First-principles data

F2OSr2 (space group P-3m1) by HSE -> calculated E_gap 5.87 eV
AcAl2Si2 (space group P-3m1) by r²SCAN -> calculated E_gap 0.00 eV
SnGeCl2F2 (space group P21) by HSE -> calculated E_gap 4.49 eV
Ba2OTe (space group I-42d) by r2SCANh -> calculated E_gap 3.27 eV [experiment: Ba2OTe (P4/nmm): optical gap = 3.0 eV (approximate value)]